Calculated properties

AlH3(N(CH3)3) adsorbed on Al-terminated Al3Ti(110) precovered with 17.1 Al per nm², 1.4 nm² cell by optB88-vdW//rev-vdW-DF2 (remark: the same calculation in rev-vdW-DF2 missed its lab check on clean surfaces) → adsorption energy E<sub>ads</sub> (negative = bound) -0.86 eV, adsorption energy relative to that on the clean surface (positive = destabilized) 0.52 eV
sapphire (Al<sub>2</sub>O<sub>3</sub>), C–Ge complex (C<sub>Al</sub>–Ge<sub>Al</sub>), charge -1, spin 1/2, about C3 symmetry by r2SCAN on HSE06 geometries (remark: this charge is never the stable one) → combined contribution of all aluminum atoms to the net spin magnetisation 0.02 electrons, combined contribution of all carbon atoms to the net spin magnetisation 0.03 electrons, combined contribution of all germanium atoms to the net spin magnetisation 0.46 electrons, combined contribution of all oxygen atoms to the net spin magnetisation 0.49 electrons
Nb<sub>3</sub>Al in Pm-3n, unsupported (100) film with a thickness of 0.2 nm, made, 1 atomic layer, both faces Al/Nb-terminated, 300 K, current along the more conductive in-plane <100> axis by RPBE on rescaled r2SCAN geometries (remark: not checked against measurements; functionals differ widely on its moments) → ballistic conductance normalised to width 2.94 G₀/nm, G<sub>ballistic</sub>/A 1.16 ×10¹⁵ S/m², ballistic conductance per unit area relative to bulk 1.21, fraction of bulk conductivity at the same constant scattering time 3.62, ratio of majority-spin to total ballistic conductance 41 %
amorphous oxide with a metal composition of In:Ga:Zn = 3:1:2, O vacancy holding one H (charge 0; with one electron trapped on metals) by HSE06 on r2SCAN geometries (remark: not checked against measurements; a learned potential made the glass; such forms are almost never the stable ones; most sites may ionize in a larger cell) → SD of the complete ESR hyperfine pattern from In, Ga and H (7-site average) 400.5 mT, smallest overall electron spin resonance rms line width due to In, Ga and H hyperfine structure among 7 sites 66.9 mT, largest overall EPR linewidth (standard deviation) from In, Ga and H hyperfine interactions across 7 sites 754.4 mT, SD (1σ) of the rms width of the whole EPR hyperfine pattern (In, Ga and H nuclei, 7 sites) 327.9 mT
a single Sb adatom at an A step (with a square microfacet) of Au(111) by transition-state theory on r2SCAN+rVV10 (remark: this method missed its lab check on barriers) → rate constant k(25 °C) per path for terrace hops 3.7e+09 s⁻¹, rate constant k(100 °C) per path for terrace hops 1.4e+10 s⁻¹, rate constant k(250 °C) per path for terrace hops 6.1e+10 s⁻¹
bare β-Ga<sub>2</sub>O<sub>3</sub>(010), ordered monolayer of the amine C10H6F17N (R-NH2 → RNH2*, R = 1H,1H,2H,2H-perfluorodecyl), 2.91 molecules per nm², 2 per cell by rev-vdW-DF2 → N<sub>gauche</sub> in the tails 1 per cell, average number of bonds between adsorbate and surface, N<sub>b</sub> 1 per molecule, mean molecule–substrate nitrogen–gallium bond distance 2.08 Å
hexagonal La<sub>2</sub>O<sub>3</sub>, Sb-for-La substitution (Sb<sub>La</sub>), charge -1, spin 1/2, about Cs symmetry, nucleus: O with 3 La at 2.28 to 2.33 Å, 3.02 Å from the atom with the most spin by r2SCAN on HSE06 geometries (remark: this charge is never the stable one; in a test radical the isotropic part was over 25% off the all-electron value) → a<sub>iso</sub>(¹⁷O) -16.7 MHz, ¹⁷O dipolar hyperfine coupling T (A∥ = a<sub>iso</sub> + 2T) -2.77 MHz
AlH2Cp adsorbed on Al/Cu-terminated θ-CuAl2(101) by rev-vdW-DF2 → longest Al-H bond length in the adsorbate 1.74 Å
Ge(111) with a monolayer of H (one on each outermost Ge atom), etch step (*Ge)SiCl3 → *GeCl + SiCl2(g) (SiCl2 leaving), 1.25 nm² cell by RPBE//r2SCAN+rVV10 (remark: r2SCAN+rVV10 missed its lab check on barriers; the saddle covers only part of the step) → activation barrier 1.74 eV, overall energy barrier (largest increase from any state to a subsequent one, including desorption) 1.74 eV
quartz (SiO<sub>2</sub>) in P3<sub>2</sub>21, Zr–O complex (Zr<sub>Si</sub>–O<sub>i</sub>), charge -1, spin 1/2, about C1 symmetry, nucleus: Si with 4 O at 1.59 to 1.63 Å, 2.92 Å from the atom with the most spin by r2SCAN on HSE06 geometries → net spin within the atom's Voronoi cell 0.000 electrons
the gas-phase ligand exchange ReCl5 + Zn(C2H5)2 → Re(C2H5)Cl4 + Zn(C2H5)Cl by transition-state theory with Eckart tunneling on ωB97M-V//ωB97X-D3(BJ) (ωB97X-V for some structures) (remark: not checked against measurements; overstated, as the saddle lies below the reactants; strong spin-orbit coupling is left out) → log10(k<sub>∞</sub>/cm³ molecule⁻¹ s⁻¹) at 100 °C -13.3, log10(k<sub>∞</sub>/cm³ molecule⁻¹ s⁻¹) at 200 °C -13.7, log10(k<sub>∞</sub>/cm³ molecule⁻¹ s⁻¹) at 300 °C -14.0, log10(k<sub>∞</sub>/cm³ molecule⁻¹ s⁻¹) at 400 °C -14.2
1 ML H(fcc)/Ru(0001), C atom (in a molecule with no bond to the surface; bonded to H, O and 2 C) of intact adsorbed AlMe2(OiPr), coverage 0.99 per nm² by RPBE ΔSCF on r2SCAN+rVV10 geometries (remark: not checked against measurements; at best metastable, as a reacted form is lower) → core-level C 1s binding-energy shift (relative to C bonded to H, O and 2 C in gaseous AlMe2(OiPr), after adding the adsorbate-free surface's work function) -1.68 eV
MoC in P-6m2, Fe diffusing by the vacancy mechanism, on C's site, paired with a vacancy of C by RPBE on r2SCAN geometries (remark: not checked against measurements; a lower path may be missing; activation energies built on it missed their lab check) → migration barrier within the (001) plane 2.42 eV, upper bound on the 3D migration barrier 4.12 eV, E<sub>saddle</sub>,max (solute hops) − E<sub>min</sub> (solute–vacancy pair) 2.36 eV
polar o-Hf<sub>0.5</sub>Zr<sub>0.5</sub>O<sub>2</sub> co-doped with cation-site Y (12.5%) and anion-site F (6.25%), stress-free, one quasi-random Hf14Zr14Y4O60F4 cell by r2SCAN+rVV10 → ECN of O 3.4, d<sub>mean</sub>(O), bond length 2.144 Å, ECN of F 3.0, d<sub>mean</sub>(F), bond length 2.234 Å
monoclinic-phase (001) HfO<sub>2</sub> on top of a-SiO<sub>2</sub>, Hf atom (bonded to 6 O at 1.93 to 2.23 Å and 1 H at 2.10 Å; bonded to the added H; 1.3 Å into the monoclinic HfO2 from the interface) at interstitial H (charge -1; 0.5 Å into the amorphous SiO2 from the interface) in a stack by HSE06 ΔSCF (remark: atoms' shifts narrowly missed their lab check; one small model of the interface; the frozen core made Hf's shifts 21% too large in test molecules) → Hf 4f core-level shift relative to the same atom in the defect-free structure -1.03 eV
amorphous oxide with a metal composition of In:Ga:Zn = 3:2:1, Ga atom (bonded to 4 O; 3.36 Å from the defect) at an O vacancy holding one H (charge -1; as H on metal; the missing O was bonded to 2 In and 1 Ga; nearest metals Ga at 1.7 Å, In at 1.8 Å, In at 2.2 Å, Ga at 3.1 Å and Ga at 3.4 Å) by r²SCAN (remark: such values missed their lab check; a learned potential made the glass; it may ionize in a larger cell; metals trap two of the electrons, and in HSE06 such forms are almost never as stable as charge +1) → C_Q (e²qQ/h) of ⁷¹Ga 20.5 MHz, η (EFG) 0.83